compound  system  method  remark  molecular Bader charge [e]  fraction of the gas-phase spin moment remaining localized on the molecule  length of the intramolecular bond (r_intra) [angstrom]  max. glass-atom displacement [angstrom]  deformation energy of the glass [eV]
SiO2 with an amorphous structure  one NO molecule, single-cell bottleneck in a ring containing 9 silicon and 9 oxygen atoms, center-to-nearest-atom distance 2.7 Å in the pristine glass, closest approach 2.57 Å between N and O, evaluated at the transition state  r2SCAN+rVV10  a learned potential made the glass; the search can miss sites where the gas takes an electron or reacts  -0.04  0.99  1.167  0.12  0.03